DFT results

DFT-HSE06 run on monoclinic HfO2 (P2_1/c), C–Zr defect pair (C_O–Zr_Hf) (remark: C_O–Zr_Hf(+6) has rearranged away from the named sites; C_O–Zr_Hf(+6) may not be converged; the host may rearrange around C_O(+6); C_O(+6) may not be converged) finished: E_b (> 0 is attractive) for Fermi level at the host's own trapped hole's level = -0.01 eV